First-principles data

rVV10 predicts that VSn$_4$Te$_{10}$ (P-3m1, No. 164) has a lattice constant a of 4.263 angstrom, a lattice constant c of 30.21 angstrom, a density of 6.293 g cm⁻³, a mean nearest-neighbour distance of 3.014 angstrom, a min. V–1NN distance of 2.833 angstrom and a longest V bond length in the first coordination shell of 2.833 angstrom.
PBEsol predicts that Cu$_5$SnSi (P4/mmm, No. 123) has a volume of 14 Å^3/atom.
GW (G0W0@HSE06) gives In8P7Sb (P-4m2) a calculated smallest valence-to-conduction band gap at the same k-point of 1.076 eV.
r²SCAN predicts that Co2Cu7Sn3 (Imm2) has a volume of 14 Å^3/atom.
r²SCAN gives Ba$_3$Sr$_2$CaPd$_3$Ag$_3$ (C2, No. 5) (-2% biaxial strain parallel to (100)) an electronic density of states near the Fermi level (within about 0.4 eV) of 0.487 states/eV per atom, an E$_{strain}$ of 5.016 meV atom⁻¹ and a mean biaxial stress (tension positive) of -1.352 GPa.
PBEsol predicts that Ruddlesden–Popper K$_3$Cd$_2$F$_7$ (I4/mmm, No. 139) has a strong-absorption edge at α = 10 × 10⁴ cm⁻¹ of 5.309 eV, a reflectance at 589 nm of 4.316 %, a refractive index at 589 nm of 1.524, a 589 nm extinction coefficient of 0.000, a refractive index at 193 nm of 1.608 and a 193 nm extinction coefficient of 0.357.
PBEsol predicts that lanthanum bismuth scandium oxide (LaBiSc₂O₆) (No. 31) has a ΔE$_f$ of -3.0 eV per atom.
PET-OMAD-S (machine-learned potential) predicts that Ga$_2$GeTe$_4$ (I-4m2, No. 119) (remark: without LO-TO splitting) has a maximum zone-center phonon frequency (no LO-TO splitting) of 192 cm^-1.
HSE06 gives Nb3MoRu2 (P4/mmm) a calculated E$_{gap}$ of 0.0 eV.
rMS-RPBEl gives CePt$_2$Zn$_3$ (P6/mmm, No. 191) an electronic density of states near the Fermi level (within about 0.2 eV) of 1.092 states/eV per atom, a spin polarization near E$_F$ of 59.32 % and a largest local spin magnetic moment μ$_{spin}$ of 0.677 μB.
PBEsol predicts that MnCoNbSi2 (I-4m2) (remark: not the ground state) has a lowest zone-center optical phonon frequency (negative if imaginary) of 144.8 cm^-1.
PBEsol predicts that Ir2Pt7 (P-31m) has a lowest zone-center optical phonon frequency (negative if imaginary) of 78.87 cm^-1.
r²SCAN gives Ta3Ag2 (I4/mmm) a volume of 18 Å^3/atom.
r²SCAN predicts that TiTaGaC (P-3m1) has an electronic density of states near the Fermi level (within about 0.2 eV) of 0.278 states/eV per atom.
N12 gives Pd3Si4 (C2/m) (+1% biaxial strain in the (001) plane) a calculated E$_{gap}$ of 0.0 eV.
RPA@r2SCAN predicts that V$_7$Pd (I4/mmm, No. 139) has a ΔE$_f$ of -0.1 eV per atom.